| Formula | System | Theory | Remark | Result |
|---|---|---|---|---|
| α-cristobalite SiO2(101) with 4.9 single silanols per nm² | band of the scissor of NH2 bonded to Hf (one mode per cell) at the reacting site after the step O-HfI3* + NH3 → O-HfI2(NH2)* + HI (earlier: HfI4 binds at O-H and loses I as HI), 1.6 nm² cell | PBEsol | such values missed their lab check in r2SCAN+rVV10; another conformer than in r2SCAN+rVV10; the product may have lower forms | harmonic wavenumber 1458 cm-1 |
| clean Ru(0001) | gain peak (mostly the rock of CH3 bonded to C) in the infrared difference spectrum (after less before, reacting groups only, field normal to the surface, 20 cm-1 line width) of the step ZnEt2 → ZnEt* + Et*, 1.0 nm² surface cell | r²SCAN+rVV10 | such values missed their lab check in r2SCAN+rVV10; the product may have lower forms | harmonic wavenumber 1144 cm-1 |
| β-Si₃N₄(0001) with surface densities of 6.0 nm⁻² for NH₂ and 6.0 nm⁻² for NH | band of the C-C stretch of CH3 bonded to C (mixed with the rock of CH3 bonded to C; bend of CH bonded to two C and Ru; one mode per cell) at the reacting site after the step N-H* + Ru(EtCp)(dmpd) → N-Ru(EtCp)* + Hdmpd (dmpd = 2,4-dimethylpentadienyl), 1.5 nm² surface cell | r²SCAN+rVV10 | such values missed their lab check in r2SCAN+rVV10; the product may have lower forms | harmonic wavenumber 985 cm-1; harmonic wavenumber with D in place of H 767 cm-1 |
| OH-terminated α-Al₂O₃(0001) with 15.3 bridging OH nm⁻² | band of the antisymmetric C-H stretch of CH2 bonded to two C (one mode per cell) at the reacting site after the step Ru(chd)(CO)3 → Ru(chd)(CO)2* + CO (chd = 1,3-cyclohexadiene), 1.4 nm² surface cell | PBEsol | such values missed their lab check in r2SCAN+rVV10; the product may have lower forms | harmonic wavenumber 2998 cm-1 |